Computed values

r2SCAN meta-GGA predicts that orthorhombic LaCo$_{2}$SbN in Cmcm, no. 63 has a D(E$_{F}$) of 0.52 per eV per atom.
r2SCAN meta-GGA gives tetragonal V$_{2}$Pd$_{9}$Ga in P4/mmm, no. 123 a D(E$_{F}$) of 0.57 per eV per atom.
r2SCAN meta-GGA predicts that tetragonal Ta$_{3}$Mo$_{4}$Cr in P4/mmm, no. 123 has a D(E$_{F}$) of 0.48 per eV per atom.
r2SCAN meta-GGA predicts that orthorhombic Rb in Fddd, no. 70 has a D(E$_{F}$) of 0.89 per eV per atom.
r2SCAN meta-GGA gives tetragonal CaLaMg$_{2}$Ni in P4/mmm, no. 123 a D(E$_{F}$) of 0.51 per eV per atom.
r2SCAN meta-GGA predicts that monoclinic WNiRh$_{6}$ in C2/m, no. 12 has a D(E$_{F}$) of 1.15 per eV per atom.
r2SCAN meta-GGA gives tetragonal BaCaAu$_{5}$Si$_{2}$ in P4/mmm, no. 123 a D(E$_{F}$) of 0.28 per eV per atom.
r2SCAN meta-GGA gives tetragonal Zr$_{6}$MoRh in I4/mmm, no. 139 a D(E$_{F}$) of 1.03 per eV per atom.